Simulation summary

DFT (r2SCAN) gives Cu6TaVS8 (P-4m2) (at 600 K) a single-grain lattice thermal conductivity κl (a axis, 100 nm grain) of 1.5 W/m-K, a κL along b in a single 100 nm grain of 1.5 W/m-K and an intragranular κ_lat along the c axis (grain size 100 nm) of 1.5 W/m-K.